Within DFT-r2SCAN, infinite-layer SrCuO2 [P4/mmm] is found to have a magnetic moment of 0.00 μB/atom.

Fe<sub>3</sub>Ce<sub>4</sub>B<sub>6</sub> [R-3m] was studied in DFT-r2SCAN, where its magnetic moment equals 0.00 μB/atom.

CoFeB [P4/mbm] was studied in DFT-r2SCAN, where its magnetic moment equals 1.24 μB/atom.

Within DFT-r2SCAN, tetragonal strontium hafnate is found to have a magnetic moment of 0.00 μB/atom.